Computed values

| crystal | symmetry | functional | result |
|---|---|---|---|
| SrAg2In2 | I4/mmm | DFT-r2SCAN | absorption cross section per unit volume of a small sphere in water from 400 to 700 nm 24 μm²/μm³; absorption cross section per unit volume of a small sphere in water from 700 to 1350 nm 4.9 μm²/μm³ |
| AgMnS2 | P63/mmc | DFT-r2SCAN | reflection dip wavelength λ_dip 410 nm; reflectance R(λ_dip) 26 % |
| VF4 | Pmna, no. 53 | r2SCAN+U+rVV10 | a-axis hole mass m_h,a 3.8 m_0; m*_h,∥c 46 m_0 |
| Ni2B | C2/m, no. 12 | DFT-r2SCAN | density of states at the Fermi level 0.43 per eV per atom |